Calculated properties

formula & case & method & remark & result \\
\hline
a shorted capacitor of tetragonal (P4mm) PbTiO3 (001) between Ir(001) electrodes & 16 cation planes thick, ending in TiO2 below and PbO above, fcc Ir strained to fit the film, abrupt single-domain model, polarized away from the top interface & PBEsol with a finer k-mesh on r2SCAN+rVV10 geometries & the same calculation in HSE06 missed its lab check; carriers spilled into the film in r2SCAN+rVV10, so barriers and fields reflect a pinned band edge, not the interface & Schottky barrier for electrons ΦBn (P away from the contact) 0.60 eV; n-type Schottky barrier with polarisation pointing towards the interface -0.41 eV; hole SBH at the interface on the tail side of the polarization vector 1.03 eV; depth of the valence-band maximum below the electrode Fermi level (P toward the interface) 2.05 eV \\
a shorted capacitor of polar (Pca21) Hf0.5Zr0.5O2 (001) between Ti-ended TiN(111) electrodes & 8 cation planes thick, ordered alloy, rock-salt TiN strained to fit the film, abrupt single-domain model, polarization counted from cubic fluorite, with V in place of all the outermost cations and 1/2 O added for each outermost cation at its top interface, polarized away from the top interface & spin-polarized r2SCAN+rVV10 on geometries relaxed without spin & the same calculation in HSE06 missed its lab check; some inner layers became distorted; sensitive to spin & Schottky barrier for electrons ΦBn (P away from the contact) 2.65 eV; n-type Schottky barrier with polarisation pointing towards the interface 0.51 eV; hole SBH at the interface on the tail side of the polarization vector 1.96 eV; depth of the valence-band maximum below the electrode Fermi level (P toward the interface) 4.10 eV \\
tetragonal KNbO3(001) film (space group P4mm) between two short-circuited SrO-terminated SrMoO3(001) electrodes & 17 cation planes thick, ending in NbO2, cubic perovskite SrMoO3 strained to fit the film, started as one domain, polarity named as it started & RPBE on r2SCAN+rVV10 geometries & the same calculation in HSE06 missed its lab check; the film split into two opposed domains, so its polarization and field are only means; sensitive to the k-mesh; carriers spilled into the film in r2SCAN+rVV10, so barriers and fields reflect a pinned band edge, not the interface; rough, as the potential in the film isn't linear & Schottky barrier for electrons ΦBn (P away from the contact) -0.39 eV; n-type Schottky barrier with polarisation pointing towards the interface -0.40 eV; hole SBH at the interface on the tail side of the polarization vector 2.01 eV; depth of the valence-band maximum below the electrode Fermi level (P toward the interface) 2.02 eV \\
short-circuited capacitor of (001)-oriented monoclinic ZrO2 (space group P21/c) with (110)-oriented platinum electrodes & film of 8 cation layers held to the polar phase's cell, 2-fold axis a along the polar phase's long axis, face-centred cubic Pt in-plane strained to the film, abrupt, single domain & RPBE on r2SCAN+rVV10 geometries & the same calculation in HSE06 missed its lab check; the electrode is strained by up to 5.3%; an electrode reconstructed & mean electron SBH of the two contacts 1.54 eV; hole Schottky barrier φp (top and bottom interface average) 2.22 eV \\
capacitor at V = 0 (film: wurtzite Al0.67Sc0.33N (0001), both electrodes: TiN (111) with Ti termination) & 8 cation planes thick, ordered alloy with zigzag chains of the rarer cation, rock-salt TiN strained to fit the film, abrupt single-domain model, with Hf in place of all the outermost cations at its top interface, polarized away from the top interface & LDA on r2SCAN+rVV10 geometries & the same calculation in HSE06 missed its lab check; the electrode is strained by up to 5.6% & Schottky barrier for electrons ΦBn (P away from the contact) 0.52 eV; n-type Schottky barrier with polarisation pointing towards the interface 1.49 eV; hole SBH at the interface on the tail side of the polarization vector 2.37 eV; depth of the valence-band maximum below the electrode Fermi level (P toward the interface) 1.40 eV \\
short-circuited stack of SrO-terminated SrRuO3(001) bottom electrode, tetragonal P4mm PbTiO3 (001) film and Al(001) top electrode & 17 cation planes terminated by TiO2, cubic perovskite SrRuO3 and fcc Al electrodes strained to the film, abrupt, single domain, P pointing away from the top electrode & PBEsol with a finer k-mesh on r2SCAN+rVV10 geometries & the same calculation in HSE06 missed its lab check; an electrode reconstructed; carriers spilled into the film in r2SCAN+rVV10, so barriers and fields reflect a pinned band edge, not the interface & Schottky barrier for electrons ΦBn (P away from the contact) -0.07 eV; n-type Schottky barrier with polarisation pointing towards the interface -0.17 eV; hole SBH at the interface on the tail side of the polarization vector 1.72 eV; depth of the valence-band maximum below the electrode Fermi level (P toward the interface) 1.82 eV \\
shorted capacitor of wurtzite Al0.67Sc0.33N (0001) on Mo(110) and under Ti-ended TiN(111) & 8 cation planes thick, ordered alloy with zigzag chains of the rarer cation, bcc Mo and rock-salt TiN strained to fit the film, abrupt single-domain model, polarized away from the top interface & LDA on r2SCAN+rVV10 geometries & the same calculation in HSE06 missed its lab check; the top electrode is strained by up to 5.6% & Schottky barrier for electrons ΦBn (P away from the contact) 0.48 eV; n-type Schottky barrier with polarisation pointing towards the interface 1.14 eV; hole SBH at the interface on the tail side of the polarization vector 2.34 eV; depth of the valence-band maximum below the electrode Fermi level (P toward the interface) 1.69 eV \\
ferroelectric Pca2_1 ZrO2(001) film sandwiched between Ti-terminated TiN(111) electrodes under short-circuit conditions & 8 cation planes thick, rock-salt TiN strained to fit the film, abrupt single-domain model, polarization counted from cubic fluorite, with 1/2 O removed and 1/2 N added for each outermost cation at its top interface, polarized away from the top interface & HSE06 band edges on the r2SCAN+rVV10 line-up & this method missed its lab check; a band edge is near the Fermi level in r2SCAN+rVV10, so carriers may spill into the film; electrons in the film probably pin an interface's barrier & Schottky barrier for electrons ΦBn (P away from the contact) 1.37 eV; n-type Schottky barrier with polarisation pointing towards the interface 0.65 eV; hole SBH at the interface on the tail side of the polarization vector 4.19 eV; depth of the valence-band maximum below the electrode Fermi level (P toward the interface) 4.92 eV \\
wurtzite-structured Zn0.67Mg0.33O(0001) thin film with boron-terminated TiB2(0001) top and bottom electrodes shorted together & 8 cation layers, cation-ordered alloy with the minority species in zigzag chains, AlB2-structured TiB2 strained into lattice match with the film, sharp-interface monodomain model & PBEsol on r2SCAN+rVV10 geometries & the same calculation in HSE06 missed its lab check; the electrode is strained by up to 7.3%; an electrode reconstructed; carriers spilled into the film in r2SCAN+rVV10, so barriers and fields reflect a pinned band edge, not the interface & Schottky barrier for electrons ΦBn (P away from the contact) -1.16 eV; n-type Schottky barrier with polarisation pointing towards the interface 0.92 eV; hole SBH at the interface on the tail side of the polarization vector 2.74 eV; depth of the valence-band maximum below the electrode Fermi level (P toward the interface) 0.67 eV \\
polar orthorhombic Hf0.5Zr0.5O2(111) thin film (space group Pca2_1) with rhodium (111) top and bottom electrodes shorted together & 6 cation planes thick, ordered alloy, fcc Rh strained to fit the film, abrupt single-domain model, polarization counted from cubic fluorite, with 1/2 H added for each outermost cation at its top interface, polarized away from the top interface & PBEsol on r2SCAN+rVV10 geometries & the same calculation in HSE06 missed its lab check & Schottky barrier for electrons ΦBn (P away from the contact) 1.88 eV; n-type Schottky barrier with polarisation pointing towards the interface 1.91 eV; hole SBH at the interface on the tail side of the polarization vector 2.13 eV; depth of the valence-band maximum below the electrode Fermi level (P toward the interface) 2.11 eV \\
a shorted capacitor of polar (Pca21) Hf0.5Zr0.5O2 (001) between O-ended RuO2(100) electrodes & 8 cation planes thick, ordered alloy, rutile RuO2 strained to fit the film, abrupt single-domain model, polarization counted from cubic fluorite, with 1/2 O removed and 1/2 F added for each outermost cation at its top interface, polarized toward the top interface & HSE06 band edges on the r2SCAN+rVV10 line-up & this method missed its lab check; an electrode reconstructed & Schottky barrier for electrons ΦBn (P away from the contact) 4.03 eV; n-type Schottky barrier with polarisation pointing towards the interface 2.62 eV; hole SBH at the interface on the tail side of the polarization vector 1.72 eV; depth of the valence-band maximum below the electrode Fermi level (P toward the interface) 3.13 eV \\
short-circuited Co(0001)/wurtzite Al0.86Sc0.14N(0001)/Co(0001) capacitor & film thickness 8 cation layers, ordered zigzag chains of the minor cation, hcp Co constrained to the film's in-plane lattice, abrupt junctions, one domain & HSE06 band edges on the r2SCAN+rVV10 line-up & this method missed its lab check; an electrode reconstructed & Schottky barrier for electrons ΦBn (P away from the contact) 2.14 eV; n-type Schottky barrier with polarisation pointing towards the interface 2.33 eV; hole SBH at the interface on the tail side of the polarization vector 2.70 eV; depth of the valence-band maximum below the electrode Fermi level (P toward the interface) 2.51 eV \\
ferroelectric Pca2_1 Hf0.5Zr0.5O2(001) film sandwiched between B-terminated ZrB2(0001) electrodes under short-circuit conditions & 8 cation layers, ordered cation arrangement, AlB2-type ZrB2 pseudomorphic to the film, single ferroelectric domain, abrupt junctions, P relative to centrosymmetric cubic fluorite & HSE06 band edges on the r2SCAN+rVV10 line-up & this method missed its lab check & n-type Schottky barrier with polarisation pointing towards the interface 3.06 eV; depth of the valence-band maximum below the electrode Fermi level (P toward the interface) 2.75 eV \\
orthorhombic (Pca2_1) HfO2(001) ferroelectric capacitor with Mo(110) electrodes at zero bias & 8 cation planes thick, bcc Mo strained to fit the film, abrupt single-domain model, polarization counted from cubic fluorite, with 1/2 O added for each outermost cation at its top interface, polarized toward the top interface & TASK on r2SCAN+rVV10 geometries & the same calculation in HSE06 missed its lab check & Schottky barrier for electrons ΦBn (P away from the contact) 2.29 eV; n-type Schottky barrier with polarisation pointing towards the interface 2.08 eV; hole SBH at the interface on the tail side of the polarization vector 3.53 eV; depth of the valence-band maximum below the electrode Fermi level (P toward the interface) 3.74 eV \\
a shorted capacitor of polar (Pca21) Hf0.5Zr0.5O2 (001) between Si-ended CoSi2(001) electrodes & 8 cation planes thick, ordered alloy, fluorite-type CoSi2 strained to fit the film, abrupt single-domain model, polarization counted from cubic fluorite, with 1/2 O removed and 1/2 N added for each outermost cation at its top interface, polarized toward the top interface & PBEsol on r2SCAN+rVV10 geometries & the same calculation in HSE06 missed its lab check; the electrode is strained by up to 5.1% & Schottky barrier for electrons ΦBn (P away from the contact) 1.35 eV; n-type Schottky barrier with polarisation pointing towards the interface 1.76 eV; hole SBH at the interface on the tail side of the polarization vector 2.67 eV; depth of the valence-band maximum below the electrode Fermi level (P toward the interface) 2.25 eV \\
a shorted capacitor of wurtzite AlN (0001) between V(111) electrodes & 8 cation planes thick, bcc V strained to fit the film, abrupt single-domain model & LDA on r2SCAN+rVV10 geometries & the same calculation in HSE06 missed its lab check; an electrode reconstructed & Schottky barrier for electrons ΦBn (P away from the contact) 2.32 eV; n-type Schottky barrier with polarisation pointing towards the interface 2.02 eV; hole SBH at the interface on the tail side of the polarization vector 1.99 eV; depth of the valence-band maximum below the electrode Fermi level (P toward the interface) 2.29 eV \\
short-circuited Pt(111)/wurtzite Al0.67Sc0.33N(0001)/Pt(111) capacitor & 8 cation planes thick, ordered alloy with zigzag chains of the rarer cation, fcc Pt strained to fit the film, abrupt single-domain model, with 1 N removed and 1 O added for each outermost cation at its top interface, polarized toward the top interface & RPBE on r2SCAN+rVV10 geometries & the same calculation in HSE06 missed its lab check; a band edge is near the Fermi level in r2SCAN+rVV10, so carriers may spill into the film & Schottky barrier for electrons ΦBn (P away from the contact) 1.37 eV; n-type Schottky barrier with polarisation pointing towards the interface -0.14 eV; hole SBH at the interface on the tail side of the polarization vector 1.12 eV; depth of the valence-band maximum below the electrode Fermi level (P toward the interface) 2.62 eV \\
a shorted capacitor of wurtzite Al0.67Sc0.33N (0001) between Ru(0001) electrodes & 8 cation planes thick, ordered alloy with zigzag chains of the rarer cation, hcp Ru strained to fit the film, abrupt single-domain model, with 1/3 N added for each outermost cation at its top interface, polarized toward the top interface & TASK on r2SCAN+rVV10 geometries & the same calculation in HSE06 missed its lab check & Schottky barrier for electrons ΦBn (P away from the contact) 1.80 eV; n-type Schottky barrier with polarisation pointing towards the interface 2.31 eV; hole SBH at the interface on the tail side of the polarization vector 2.17 eV; depth of the valence-band maximum below the electrode Fermi level (P toward the interface) 1.66 eV \\
orthorhombic (Pca2_1) Hf0.5Zr0.5O2(001) ferroelectric capacitor with W(110) electrodes at zero bias & 8-cation-plane ordered-alloy film, bcc W electrodes strained to the film's in-plane lattice, abrupt monodomain model, P referenced to cubic fluorite, top electrode's interfacial plane replaced by Ru, polarization directed away from the top interface & r2SCAN+rVV10 & the same calculation in HSE06 missed its lab check & Schottky barrier for electrons ΦBn (P away from the contact) 1.96 eV; n-type Schottky barrier with polarisation pointing towards the interface 2.04 eV; hole SBH at the interface on the tail side of the polarization vector 2.65 eV; depth of the valence-band maximum below the electrode Fermi level (P toward the interface) 2.56 eV \\
short-circuited Pt(111)/wurtzite AlN(0001)/Pt(111) capacitor & 8 cation planes thick, fcc Pt strained to fit the film, abrupt single-domain model, with 1 N added for each outermost cation at its top interface, polarized away from the top interface & PBEsol with a finer k-mesh on r2SCAN+rVV10 geometries & the same calculation in HSE06 missed its lab check; an electrode reconstructed & Schottky barrier for electrons ΦBn (P away from the contact) 3.51 eV; n-type Schottky barrier with polarisation pointing towards the interface 3.04 eV; hole SBH at the interface on the tail side of the polarization vector 0.70 eV; depth of the valence-band maximum below the electrode Fermi level (P toward the interface) 1.17 eV \\
polar orthorhombic Hf0.5Zr0.5O2(111) thin film (space group Pca2_1) with iridium (111) top and bottom electrodes shorted together & 6 cation planes thick, ordered alloy, fcc Ir strained to fit the film, abrupt single-domain model, polarization counted from cubic fluorite, with 1/2 O removed and 1/2 F added for each outermost cation at its top interface, polarized away from the top interface & HSE06 band edges on the r2SCAN+rVV10 line-up & this method missed its lab check & Schottky barrier for electrons ΦBn (P away from the contact) 2.25 eV; n-type Schottky barrier with polarisation pointing towards the interface 2.68 eV; hole SBH at the interface on the tail side of the polarization vector 3.48 eV; depth of the valence-band maximum below the electrode Fermi level (P toward the interface) 3.05 eV \\
short-circuited Mo(110)/wurtzite Al0.67Sc0.33N(0001)/Mo(110) capacitor & 8 cation planes thick, ordered alloy with zigzag chains of the rarer cation, bcc Mo strained to fit the film, abrupt single-domain model, with Ta in place of the metal of the electrode's first plane at its top interface, polarized toward the top interface & TASK on r2SCAN+rVV10 geometries & the same calculation in HSE06 missed its lab check & Schottky barrier for electrons ΦBn (P away from the contact) 1.39 eV; n-type Schottky barrier with polarisation pointing towards the interface 1.85 eV; hole SBH at the interface on the tail side of the polarization vector 2.60 eV; depth of the valence-band maximum below the electrode Fermi level (P toward the interface) 2.14 eV \\
a shorted capacitor of polar (Pca21) ZrO2 (001) between Mo(110) electrodes & 8 cation planes thick, bcc Mo strained to fit the film, abrupt single-domain model, polarization counted from cubic fluorite, with 1/2 O removed for each outermost cation at its top interface, polarized toward the top interface & PBEsol with a finer k-mesh on r2SCAN+rVV10 geometries & the same calculation in HSE06 missed its lab check & Schottky barrier for electrons ΦBn (P away from the contact) 1.16 eV; n-type Schottky barrier with polarisation pointing towards the interface 0.87 eV; hole SBH at the interface on the tail side of the polarization vector 2.70 eV; depth of the valence-band maximum below the electrode Fermi level (P toward the interface) 2.99 eV \\
t-PbZr0.5Ti0.5O3(001) (space group P4mm) between Ir-terminated IrAl(001) electrodes in short circuit & 16 cation planes thick, ending in (Zr,Ti)O2 below and PbO above, ordered alloy, CsCl-type IrAl strained to fit the film, abrupt single-domain model, polarized away from the top interface & LDA on r2SCAN+rVV10 geometries & the same calculation in HSE06 missed its lab check; the electrode is strained by up to 5.7%; carriers spilled into the film in r2SCAN+rVV10, so barriers and fields reflect a pinned band edge, not the interface & Schottky barrier for electrons ΦBn (P away from the contact) 1.10 eV; n-type Schottky barrier with polarisation pointing towards the interface -0.26 eV; hole SBH at the interface on the tail side of the polarization vector 1.25 eV; depth of the valence-band maximum below the electrode Fermi level (P toward the interface) 2.62 eV \\